Calculated properties

formula	space group	case	functional	remark	result
RhSrGe₃	I4mm, #107	(100)-oriented surface	r2SCAN	on (100), next to Rh	energy barrier for H₂ dissociation from the molecularly adsorbed state (r²SCAN) 0.11 eV; ETS for H₂ dissociation in r2SCAN -0.26 eV; r2SCAN dissociative adsorption energy of H₂ (adjacent fragments) -0.31 eV
Sn₃PbCs₈Te₁₂	P2/m, #10	-	HSE06+D3	-	density ρ 5.45 g/cm^3; ΔE vs. competing phases 40 meV atom⁻¹
Pb₂Ca₇Ge₇F₄₈	P1, #1	-	HSE06	-	calculated energy gap 4.9 eV
Nb₄TaCu₁₅S₂₀	P-4, #81	(001)-oriented surface, another cut	r2SCAN	may be polar	surface energy γ 0.7 J/m^2
CuMg28MnO32	P4/mmm	-	r2SCAN+U	-	density ρ 3.69 g/cm^3; ΔE vs. competing phases 18 meV atom⁻¹
Zn₂Pt₂ScBa₃O₃	P4/nmm, #129	-	r2SCAN	-	density ρ 7.49 g/cm^3; ΔE vs. competing phases 99 meV atom⁻¹; cohesive energy per atom 4.93 eV atom⁻¹; density of states at the Fermi energy 0.24 per eV per atom
half-Heusler CoNbGe	-	-	r2SCAN	-	atomic volume 15 Å^3/atom
HfHgO₃	R-3c, #167	-	HSE06	-	calculated energy gap 2.9 eV
Be₅Zn₂Hg₃Te₁₀	C222, #21	-	r2SCAN	-	atomic volume 27 Å^3/atom
MoCu₈Tl₂₃IBr₄₇	P1, #1	-	r2SCAN+U+rVV10	-	density ρ 6.51 g/cm^3; ΔE vs. competing phases 20 meV atom⁻¹
Sc₁₂Bi₁₁SbO₃₆	P1, #1	-	G0W0 with spin-orbit coupling	-	calculated energy gap 3.9 eV
GaZn₁₆Cd₁₅PTe₃₁	Cm, #8	(11-1)-oriented surface	r2SCAN	-	surface energy γ 0.3 J/m^2